Calculated properties

Task: estimate the rev-vdW-DF2 result for Ge4SSe3 (Pm).
Answer: formation energy from the elements -0.3 eV atom⁻¹